Simulation summary

[HSE] Ni4HfSi2 (P4_2/mnm), neutral antisite Hf on the Ni sublattice (Hf(Ni)), 28-atom supercell, referenced to the pure elements (remark: doubtful: it includes the strain energy of another functional's geometry): formation energy E_f = 0.64 eV
[HSE] GaIn3Te4 (R-3m), (11-20) surface, 4.3 Å thick film: theoretical E_gap = 1.07 eV
[r2SCAN+SOC] Ru4Zn2GaGe (P4/mmm): DOS within ~0.4 eV of EF = 0.968 states/eV per atom
[GGA-PBEsol] Al3GaB2P6 (C2), Si dopant on a P site (Si(P)) (next to 2 Al and 2 B), 1/18 substitution (remark: doubtful: the moment doesn't fit the electron count, so bands are partly filled on this k-mesh): theoretical electronic gap between occupied and empty levels = 0.000 eV
[r²SCAN] YCuAl2 (C2/m), neutral Y vacancy (20-fold site), 36-atom cell, from the pure elements: formation energy E_f = 3.87 eV
[r²SCAN] KGeF2Cl (P21/m): incompressibility = 13 GPa
[r2SCAN+rVV10] CuPtF6 (R-3), (10-10) surface, 7.2 Å film (remark: doubtful: it includes the strain energy of another functional's geometry): surface energy γ = 1.04 J m-2
[r²SCAN] Au3Pd (Pmm2), neutral H in an interstitial position (H(i)), 32-atom host supercell, Pd-rich regime: formation energy E_f = 0.16 eV
[HISS] CoRh5Mo2 (Amm2), neutral N in an interstitial position (N(i)), 32-atom supercell (remark: doubtful): total spin moment per cell = 10.2 Bohr magnetons
[GGA-PBEsol] MoMnFeAl (F-43m), (110) surface, 4.1 Å film: magnetic moment = 0.79 μB per atom
[PET-OMat-S (machine-learned potential)] Y3PdAl5 (P31m), neutral Y-on-Al antisite (9-fold site), 27-atom cell, from the pure elements: formation energy E_f = 2.91 eV
[r²SCAN] Ni5Fe4Mn (P4/m): DOS within ~0.2 eV of EF = 0.601 states/eV per atom, spin polarization P close to the Fermi level = -47.01 %, maximum site-projected spin moment = 3.631 Bohr magnetons
[r²SCAN] Rh2Cr2C (R-3m), (10-11) surface, 7.0 Å thick film (remark: doubtful): surface energy γ = 2.03 J m-2
[r2SCAN+D3(BJ)-ATM] ZnAu4LaMg2 (R-3m), (11-20) surface, 11.3 Å thick film (remark: doubtful: it includes the strain energy of another functional's geometry): surface energy γ = 1.11 J m-2
[r2SCAN+rVV10] GaInSe3 (Cmc2_1), 2D form, 1L: me* = 0.27 m_e
[GGA-PBEsol] WPt (Amm2), neutral W vacancy (next to 8 Pt and 4 W), 36-atom cell, Pt-rich: formation energy E_f = 2.68 eV
[HSE] TiZrSi4 (Pmma), (100) surface, 10.8 Å thick film: theoretical E_gap = 0.00 eV
[r²SCAN] Zr2PdNi3In2 (P-4m2), Hf substituting for Zr, 1 in 8: DOS within ~0.4 eV of EF = 0.665 states/eV per atom
[HSE] RhKSe2 (R-3m), (11-20) surface, 7.7 Å thick film: theoretical minimum direct band gap = 1.281 eV
[SevenNet-l3i5+D3(BJ) (machine-learned potential)] ScLuY2O6 (P2_1/c): G_VRH = 75.65 GPa, polycrystalline Young's modulus (Hill) = 196.2 GPa, ν (Hill average) = 0.296, vL (polycrystal) = 6.404 km s⁻¹, vt (polycrystal) = 3.445 km s⁻¹, θD from the mean sound velocity = 488.7 K
[r²SCAN] AuKTe2 (P4/mbm), (100) surface, 4.0 Å thick film: theoretical minimum direct band gap = 1.296 eV
[OFR2] NbLi8O6 (R-3): DOS within ~0.4 eV of EF = 0.406 states/eV per atom
[vdW-DF-cx] Zn2Cd3MgS6 (P31m), (10-10) surface, 17.9 Å thick film: electron affinity χ = 4.06 eV
[mBEEF] Sn2Pb4S3Se3 (P1), Ga dopant on a Pb site (Ga(Pb)) (site 4 of 4), 1/8 substitution (remark: doubtful: it includes the strain energy of another functional's geometry): ΔE_sub = 1.04 eV
[LDA] Pt3MnO6 (Cmmm) (remark: not the ground state; doubtful: the moment doesn't fit the electron count, so bands are partly filled on this k-mesh): theoretical electronic gap between occupied and empty levels = 0.000 eV
[OFR2] In6N2P3Sb (Pm): DOS within ~0.4 eV of EF = 0.099 states/eV per atom
[GGA-PBEsol] Sn2Pb2TeS3 (P4/mmm) (remark: doubtful: the cell and its end members may not have kept one structure): PbSnS2–PbSnTe2 mixing energy (P4/mmm endmembers as reference) = 81.17 meV/atom
[HSE] TaVB4 (P6/mmm), (11-20) surface, 9.1 Å film: vacuum work function = 4.88 eV
[PET-MAD-S 1.6 (machine-learned potential)] PtPdAgB (R3m), neutral Pt vacancy, 28-atom cell, from the pure elements: formation energy E_f = 1.48 eV
[r2SCAN+D3(BJ)] WMo2S5Te (Cm): cell volume per atom = 19.4 Å3/atom
[N12] In6AsSb5 (C2), neutral Sb vacancy defect (Vac(Sb)) (site 3 of 5), 36-atom supercell, referenced to the pure elements (remark: doubtful: it includes the strain energy of another functional's geometry): formation energy E_f = 2.17 eV
[MS-B86bl] GaRu6Ge (P-6m2) (remark: doubtful: the cell and its end members may not have kept one structure): Ru3Ge–Ru3Ga mixing energy (P63/mmc endmembers as reference) = 0.722 meV/atom